Within PBEsol on r2SCAN geometries, Cr migration by the vacancy mechanism in HfB2 [P6/mmm] (on Hf's site, paired with a vacancy of Hf) is found to have a magnetic moment of the chromium atom in the minimum-energy configuration of 1.10 Bohr magnetons.
Within r2SCAN meta-GGA, an added Cr atom in hexagonal B2 Ta1 [P6/mmm] (occupying a B site after displacing its B atom) is found to have a magnetic moment on the Cr atom of 0 Bohr magnetons, a relaxation volume of 20.3 Å³ and a nearest Cr–B separation of 1.94 Å.
Cr migration by the vacancy mechanism in TiSi2 [Cmcm] (on Ti's site, paired with a vacancy of Ti, axes a < c < b) was studied in PBEsol on r2SCAN geometries, where its magnetic moment of the chromium atom in the minimum-energy configuration equals 0 Bohr magnetons.
Cr_Ti in hexagonal C2 Si1 Ti3 [P6_3/mmc] (lowest-energy inequivalent site) was studied in PBEsol on r2SCAN geometries, where its magnetic moment on the Cr atom equals 0 Bohr magnetons.